r²SCAN+rVV10 run on PtSnSe in Pca21 finished: heat of formation = -0.65 eV per atom